Computed values

* orthorhombic HfO₂ (hafnia) (Pbcn), ε_[001] = +1.5%, uniaxial: GGA-PBEsol (remark: doubtful: two programs disagree under PBEsol) hole mass (harmonic mean over directions) 2.865 m_e
* monoclinic ordered Sb₂Se₁.₂₅S₀.₂₅Te₁.₅ (Cm), +3% axial strain along [100] at fixed cross-section: r2SCAN+D3(BJ) hole mass (harmonic mean over directions) 0.480 m_e, energy relative to the unstrained cell 2.252 meV/atom, uniaxial stress, positive in tension 0.802 GPa
* Cd3Be2STe4 (Cm): HSE mean electron mass 0.17 electron masses
* orthorhombic CoFe₇ (Pmmm): PET-OMat-S (machine-learned potential) volume 11.5 Å³ per atom
* monoclinic GdLu₄O₁₂Y₃ (Pm): HSE hole mass (harmonic mean over directions) 0.882 m_e, largest spin moment on one atom 6.924 μB
* monoclinic Fe₉Ge (C2/m), ε_[001] = +1.6%, uniaxial: GGA-PBEsol calculated band gap 0.00 eV
* rhombohedral N₂NbTiZr (R3m): PET-OMat-S (machine-learned potential) (remark: without LO-TO splitting) top optical phonon 534 cm⁻¹
* rhombohedral Pd₃S₅Se (R3), -1% isotropic strain within the (0001) plane: rev-vdW-DF2 density of states within about 0.2 eV of the Fermi level 0.350 states/eV per atom, energy relative to the unstrained cell 1.949 meV/atom, mean in-plane stress, positive in tension -1.752 GPa
* cubic NiReSn (F-43m): GGA-PBEsol bulk modulus 175 GPa
* C2H5F6N2Bi (P21/c): r2SCAN+D3(BJ) density 3.528 g/cm³, mean distance to the nearest neighbour 1.473 Å, lattice constant a 7.670 Å, lattice constant b 9.415 Å, lattice constant c 10.01 Å, β of the conventional cell 97.98 °
* TaNbO4 (R3m): HSE06+D3(BJ) energy of formation -2.21 eV per atom
* orthorhombic Cu₂O₅Zn₃ (Immm): r²SCAN volume 10.1 Å³ per atom
* orthorhombic La₃LuMg₂O₈ (Amm2): r²SCAN (remark: doubtful) hole mass (harmonic mean over directions) 1.925 m_e
* tetragonal Sb₄Sc₅Se (I4/m): SOGGA volume 23.3 Å³ per atom
* cubic As₄U₃ (I-43d): PET-OMat-S (machine-learned potential) shear modulus (Hill average) 50.02 GPa, Young's modulus (Hill average) 128.0 GPa, elastic constant C11 180.8 GPa, elastic constant C12 54.86 GPa, elastic constant C44 42.86 GPa, Poisson's ratio (Hill average) 0.280
* ordered Sb₂S₀.₅Se₀.₅Te₂, two-dimensional (2D) nanosheet, uniaxial strain ε_xx = +2%, x ∥ shortest lattice vector: GGA-PBEsol (remark: doubtful) electron affinity 4.22 eV